First-principles data

- Nb2C (space group P-3m1), -0.5% (0001) biaxial strain: GGA-PBEsol strain normal to the (0001) plane 0.308 %
- GeSi3O8 (space group P3), -1.5% (0001) biaxial strain: r²SCAN strain normal to the (0001) plane 0.387 %
- MoCrS4 (space group P-6m2), +2.4% (0001) biaxial strain: PBE+D3(BJ) strain normal to the (0001) plane -0.911 %
- In3AlGa2P6 (space group P31m), -2% biaxial strain in the (0001) plane: GGA-PBEsol strain normal to the (0001) plane 1.018 %
- GaVC2 (space group P3m1), +1% biaxial strain in the (0001) plane: GGA-PBE strain normal to the (0001) plane -0.847 %
- CoZnAsBr (space group R3m), -2.4% (0001) biaxial strain: GGA-PBEsol strain normal to the (0001) plane 1.319 %
- TiSnS3Te (space group P3m1), +0.5% (0001) biaxial strain: PBE+D3(BJ) strain normal to the (0001) plane -0.312 %
- In3Al2P5 (space group R3m), -1.2% (0001) biaxial strain: GGA-PBE strain normal to the (0001) plane 0.651 %
- Ge2As2Te5 (space group P-3m1), -2% (0001) biaxial strain: rev-vdW-DF2 strain normal to the (0001) plane 2.360 %
- WMoN2 (space group P-3m1), +1% (0001) biaxial strain: GGA-PBE strain normal to the (0001) plane -0.633 %
- 2H-SnS2 (space group P-3m1), -1.6% biaxial strain in the (0001) plane: PBE+D3(BJ) strain normal to the (0001) plane 1.343 %
- Li4PCl (space group R-3m), -1% (0001) biaxial strain: GGA-PBEsol strain normal to the (0001) plane 0.434 %
- MgCdS2 (space group R-3m), -1.5% (0001) biaxial strain: GGA-PBE strain normal to the (0001) plane 1.095 %
- W3MoSe6Te2 (space group P3m1), +1.5% (0001) biaxial strain: PBE+D3(BJ) strain normal to the (0001) plane -0.607 %
- In2TeSe (space group R3m), -1.5% biaxial strain in the (0001) plane: PBE+D3(BJ) strain normal to the (0001) plane 1.124 %
- WMo7N8 (space group P-6m2), +1.6% (0001) biaxial strain: GGA-PBE strain normal to the (0001) plane -0.862 %